Simulation summary

Task: estimate the mBEEF result for a neutral Se vacancy (next to 4 Sc) in MgYSc4Se8 (R3m) (28-atom cell, from the pure elements) (remark: doubtful: it includes the strain energy of another functional's geometry).
Answer: formation energy 4.53 eV

Task: estimate the PBEsol+SOC result for a (100) slab of AlAg2Co3 (C2/m, no. 12) (4.1 Å film).
Answer: surface energy 1.86 J/m2

Q: What does OFR2 give for ordered In0.25Ga0.75 (P4mm, no. 99)?
A: The density of states within about 0.4 eV of the Fermi level is 0.383 states/eV per atom.

Task: estimate the PET-OMat-S (machine-learned potential) result for ZnCd5S2SeTe3 (Cm).
Answer: formation energy -0.53 eV/atom

Task: estimate the PBEsol+DMFT result for NiAgO2 (C2/c, no. 15).
Answer: largest lasting moment of a d shell in the paramagnet 1.144 μB, largest instantaneous moment of a d shell 1.527 μB and mass enhancement of the quasiparticles 4.771

Q: What does OFR2 give for a neutral Ir monovacancy in IrNbTa2 (P42/mmc, no. 131) (32-atom cell, from the pure elements) (remark: doubtful: it includes the strain energy of another functional's geometry)?
A: The formation energy is 5.73 eV.

Task: estimate the r2SCAN+rVV10 result for a Bi dopant on a Sn site (site 2 of 2) in Sn3Te4 (R-3m, no. 166) (1 in 12).
Answer: density of states within about 0.4 eV of the Fermi level 0.459 states/eV per atom

Task: estimate the SevenNet-0 (machine-learned potential) result for the (110) surface of Co5InAl4 (P4/mmm) (8.0 Å film).
Answer: surface energy 1.84 J/m2

Task: estimate the GFN1-xTB (tight binding) result for ordered Ge0.125Si0.875 (P2/c, no. 13).
Answer: calculated widest gap near the Fermi level 0.456 eV and calculated gap between filled and empty levels 0.456 eV

Q: What does v2-sregTM give for a Bi dopant on a Sb site (next to 2 B) in In2BSb3 (I-4m2, no. 119) (1 in 15)?
A: The density of states within about 0.4 eV of the Fermi level is 0.161 states/eV per atom.

Q: What does r2SCAN+rVV10 give for Ga8Co4Mg4CaSr2Ba (I4/mmm, no. 139)?
A: The density of states within about 0.4 eV of the Fermi level is 0.520 states/eV per atom.

Task: estimate the HSE result for a neutral I monovacancy (site 3 of 3) in ordered Na0.8Li0.2I (R-3m, no. 166) (30-atom cell).
Answer: calculated widest gap near the Fermi level 3.176 eV, calculated gap between filled and empty levels 0.410 eV, net spin moment of the cell 1 μB and largest spin moment on one atom 0.047 μB